Computed values

β-Y2Si2O7, (110) slab, 10.8 Å slab by HSE06@PBE → calculated VBM–CBM gap 5.85 eV
Zr3S2Se4 (space group P-3m1), As substitutional on S (As_S), 1 of 8 replaced by r²SCAN+D3(BJ) (remark: doubtful) → net spin magnetization integrated over the cell 0.333 Bohr magnetons, maximum atom-resolved spin moment 0.064 Bohr magnetons
AlMoTi2 (space group Fm-3m), neutral vacancy on the Ti sublattice (V_Ti), 32-atom host supercell, chemical potentials taken from the elemental phases by PET-OMAD-S (machine-learned potential) → E_form 2.91 eV
Cd (space group Fm-3m) by revPBE+D3(BJ) (remark: doubtful) → ⟨vF⟩ 13.66 10⁵ m/s
FeSbAs (space group Pmn21), (100) slab, 4.6 Å slab by DFT (PBE) (remark: doubtful) → electron work function 4.42 eV
SnHf2S6 (space group C2/m), sheet, 1 layer thick by DFT-LDA → electron affinity 5.77 eV
Ge5Si (space group P3m1), B substitutional on Si (B_Si), 1 of 4 replaced by PET-OMat-S (machine-learned potential) → energy of substitution 0.95 eV
Zn2CdTe3 (space group P3m1), (11-20) slab, 4.3 Å slab by PBE+D3 → electron affinity 2.97 eV
CdI2-type MgI2 (space group P-3m1) by PBE+D3(BJ) → lattice parameter a 4.121 Å, length of lattice vector c 6.826 Å, mass density 4.600 g/cm³, average nearest-neighbor distance ⟨dNN⟩ 2.910 Å, average bond length from I to its 3 closest atoms 2.910 Å [lab value: a = 4.14 Å (CdI2 type), density 4.48 g/cm³ (C6)]
Hg3Cd3S2Se4 (space group P3m1), Sb substitutional on Se (Sb_Se) (site 2 of 4), dopant: Sb, 8.33% by DFT (PBEsol) (remark: doubtful: the moment doesn't fit the electron count, so bands are partly filled on this k-mesh) → net spin magnetization integrated over the cell 0.557 Bohr magnetons, maximum atom-resolved spin moment 0.084 Bohr magnetons
In3SbAs2 (space group Cmc21) by DFT (PBEsol) → mass density 5.639 g/cm³, average nearest-neighbor distance ⟨dNN⟩ 2.669 Å, lattice parameter a 13.19 Å, lattice constant b 7.612 Å, length of lattice vector c 7.228 Å, average bond length from Sb to its 4 closest atoms 2.814 Å
GaAlO3 (space group R3m), sheet, 1 layer by DFT-LDA (remark: doubtful) → ionization potential 6.44 eV
Zn2CdSe3 (space group P3m1), neutral vacancy on the Cd sublattice (V_Cd) (site 1 of 2), 48-atom host supercell by PBE+D3(BJ) (remark: doubtful) → net spin magnetization integrated over the cell 0.008 Bohr magnetons
ScN, (001) film, thickness t ≈ 14 Å by HSE03 → calculated VBM–CBM gap 0.77 eV
θ-Al2O3, (100) slab, 22.9 Å slab by DFT-LDA → electron affinity 2.78 eV [lab value: Al2O3 (phase not stated): electron affinity 1.35 eV]
Al2In3BP3Sb3 (space group P31m) by PET-OMat-S (machine-learned potential) → formation energy from the elements -0.12 eV per atom
gamma′-AlPt3, (111) slab, 6.7 Å slab by DFT (PBE) (remark: doubtful: it includes the strain energy of another functional's geometry) → surface energy 1.75 J m⁻²
SiC (space group I-4m2), neutral vacancy on the C sublattice (V_C), 32-atom supercell at -1.2% (001) epitaxial strain by DFT (PBE) → average nearest-neighbor outward relaxation at the defect site -0.070 Å, maximum displacement of a host atom from its unrelaxed position 0.237 Å
NbTaCN (space group P3m1), (11-20) slab, 6.0 Å slab by DFT (PBE) → surface energy 2.70 J m⁻²
LiTiO2 (space group I41/amd) by DFT (PBE) → DOS within ~0.4 eV of EF 0.320 states/eV per atom
SbAsI6 (space group R3) by MACE-MPA-0+D3(BJ) (machine-learned potential) → bulk elastic modulus 12 GPa
rutile RhO2, neutral interstitial O (O_i), 24-atom supercell, O-rich conditions by DFT (PBEsol) → E_form 2.99 eV
Bi2S3, sheet by PBE0@PBE → calculated VBM–CBM gap 2.33 eV
Ga2S2Se (space group Cc), neutral Li in an interstitial position (Li_i), 30-atom host supercell by DFT (PBE) → calculated maximum gap around the Fermi energy 1.048 eV, calculated energy of the lowest unoccupied state relative to the highest occupied state 0.000 eV
Al2Hg3CdPd2 (space group Pm) by MACE-MPA-0 (machine-learned potential) → bulk elastic modulus 49 GPa
InP, (110) slab, 4.2 Å slab by HSE06@PBE → electron affinity 3.39 eV [lab value: electron affinity 4.38 eV (single crystal, (110) face, photoelectric threshold minus gap)]
Ag3Pt (space group Pm-3m), (111) slab, 4.6 Å slab by DFT (PBEsol) → surface energy 1.24 J m⁻²
Li2ClF (space group P4/mmm), (110) surface, 11.8 Å film by DFT (PBEsol) → electron affinity 1.10 eV
SnSiGeO6 (space group P1), neutral vacancy on the O sublattice (V_O) (site 5 of 6), 27-atom host supercell, chemical potentials taken from the elemental phases by r2SCAN meta-GGA → E_form 2.86 eV
Y2CO (space group R-3m) by MACE-MPA-0 (machine-learned potential) → formation energy from the elements -1.82 eV per atom
Cd2HgSeTe2 (space group P3m1), (11-20) surface, 4.5 Å film by PET-MAD-S 1.6 (machine-learned potential) → surface energy 0.21 J m⁻²
NiAs-type CrSe (space group P63/mmc), (10-10) surface, 6.5 Å film by DFT (PBE) (remark: not the ground state) → electron work function 4.55 eV